Computed values

We ran HSE06@PBE on a nanosheet of MoSeTe in No. 156 (4L) (remark: doubtful) and found that its ionization potential is 5.6 eV.
When the (11-20) surface of Al2CS in R-3m (4.8 Å film) is calculated with PBE, the work function is 4.1 eV.